A neutral Ti antisite on the Zr site (Ti_Zr) in a sheet of TiZr₂Te₆ (27-atom simulation cell) was studied in r2SCAN meta-GGA, where its work function Φ equals 5.04 eV.
Within r²SCAN+rVV10, Ru substituting for Ir in V6IrNi [Pm-3] (1 in 4) is found to have a ΔE_sub of 0.93 eV.
F substituting for B in VB2 [P-3m1] (1 in 36) was studied in r2SCAN meta-GGA, where its electronic density of states near the Fermi level (within about 0.4 eV) equals 0.394 states/eV per atom.
Within r2SCAN meta-GGA, orthorhombic Sn₃PdPt₂La₂Ca [Amm2] is found to have an atomic volume of 23.3 Å³/atom.
orthorhombic SrLi₂AsH [Cmcm] was studied in SCAN, where its calculated width of the largest electronic gap close to EF equals 1.599 eV and its calculated E_gap (HOMO-LUMO) equals 1.599 eV.
Within r2SCAN meta-GGA, a (112̄0)-oriented trigonal In₃AgLa₂ surface [P3m1] (7.3 Å thick) (remark: doubtful: the cells may differ in a second way, such as a distortion that only some of them made, so their differences needn't come from the stated change) is found to have a surface energy σ of 1.01 J/m².
Zn replacing Hg (Zn_Hg) in monoclinic HgCu₂SiSeTe₃ [Cm] (1/4 substitution) was studied in DFT (PBEsol), where its ΔE_sub equals -0.44 eV.
a (100)-oriented tetragonal Al₂ScSi surface [I4̄m2] (5.8 Å thick) was studied in DFT (PBEsol), where its work function Φ equals 3.85 eV.
Within DFT-LDA, As replacing S (As_S) (site 3 of 3) in monoclinic Pt₂Ti₂S₃Se₅ [Pm] (1/6 substitution) is found to have an electronic density of states near the Fermi level (within about 0.4 eV) of 0.364 states/eV per atom.
Bi replacing Mo (Bi_Mo) in hexagonal Al₅Mo [P6₃22] (1/8 substitution) was studied in DFT-LDA (remark: doubtful: it includes the strain energy of another functional's geometry), where its ΔE_sub equals 4.78 eV.
tetragonal CuAg₄Mg₅ [P4/mmm] was studied in PET-OMat-S (machine-learned potential), where its bulk modulus K equals 63 GPa.
Within HSE06 hybrid DFT, trigonal AlMoTiN [P3̄m1] is found to have an electronic density of states near the Fermi level (within about 0.4 eV) of 0.444 states/eV per atom.
Within DFT (PBEsol), monoclinic Si₃CN₄ [Pm] is found to have a reciprocal of the direction-averaged inverse hole effective mass of 0.583 m0 and a formation energy referenced to the Pnnm phases of CN and SiN of 180.4 meV atom⁻¹.
Within HSE06 hybrid DFT, a (0001)-oriented hexagonal Al₃Rh surface [P6₃/mmc] (3.9 Å thick) is found to have a work function Φ of 3.13 eV.
Within DFT (PBEsol), Cl replacing S (Cl_S) (3-fold site) in Chevrel-phase TlMo₆S₈ (1/16 substitution) is found to have an electronic density of states near the Fermi level (within about 0.4 eV) of 0.573 states/eV per atom.
rhombohedral Sn₃Pt₂ [R3̄c] was studied in HSE06 hybrid DFT, where its calculated band gap Eg equals 0.00 eV.